Calculated properties

## vanadium diselenide (VSe2) (P-3m1), without spin polarization
LDA results
density of states within about 0.4 eV of the Fermi level: 0.651 states/eV per atom
energy relative to the ferromagnetic start: 0.00 meV per V atom

## Pt5Al6 (Immm), on the lattice of Ni5Al6
PBEsol+SOC results
remark: doubtful: the average over energy may be far from the value at the Fermi level itself, and can even change the other way
density of states within about 0.4 eV of the Fermi level: 0.300 states/eV per atom

## Be-Zr-Ir-Al compound BeZrIrAl (P4_2/mmc)
PBEsol results
density of states within about 0.4 eV of the Fermi level: 0.448 states/eV per atom
energy relative to the F-43m order: 129.4 meV/atom

## tungsten chromium platinum carbide WCr2PtC (P4/mmm), ε_biax = +0.5% in the (001) plane
r2SCAN+rVV10 results
density of states within about 0.4 eV of the Fermi level: 0.675 states/eV per atom
largest spin moment on one atom: 1.877 μB
energy relative to the unstrained cell: 1.053 meV/atom
mean in-plane stress, positive in tension: 2.593 GPa

## Pt4CoNiCu8 (P2/m)
PBEsol results
density of states within about 0.4 eV of the Fermi level: 0.621 states/eV per atom
spin polarisation near the Fermi level: -35.16 %
largest spin moment on one atom: 1.656 μB

## Nb-Mn-Co-Zn compound Nb3Mn5Co3Zn (P3m1)
OFR2 results
density of states within about 0.4 eV of the Fermi level: 1.072 states/eV per atom
spin polarisation near the Fermi level: -5.81 %
largest spin moment on one atom: 1.373 μB

## Pt-Ni compound Pt7Ni3 (C2/m), AFM, alternating (010) planes
BEEF-vdW results
density of states within about 0.4 eV of the Fermi level: 1.547 states/eV per atom
largest spin moment on one atom: 0.667 μB

## Ti8Si2C3N (Cm)
AM05 results
density of states within about 0.4 eV of the Fermi level: 0.487 states/eV per atom